Mg₂Zn₄S₃Se₃ in Cm, No. 8, V_Se[0] (next to 1 Mg and 3 Zn), 48-atom cell, from the pure elements; r²SCAN; energy of formation: 3.9 eV
GeSi11 in Fmm2, neutral Si vacancy (site 7 of 8), 36-atom cell, Ge-rich; PBEsol; energy of formation: 3.2 eV